Calculated properties

According to r²SCAN+rVV10, Ba2InTiSe5 (Cmc21) has a hole effective mass along a of 1.7 m_0. At the r²SCAN+U level, NiPt2F8 (C2/m) shows a b-axis hole effective mass of 4.3 m_0, a hole effective mass at 2° from the normal to the bc plane of 4.5 m_0 and a valence-band hole effective mass at an angle of 2° to c of 19 m_0. According to r²SCAN, LaBTeO5 (No. 61) has a hole eff. mass (c direction) of 4.0 m_0, a b-axis hole effective mass of 6.3 m_0 and a hole effective mass along a of 10 m_0. At the r²SCAN level, Fr2K4Zn2O5 (C2/m) shows a hole mass along an axis tilted 7° from [10−1] of 16 m_0.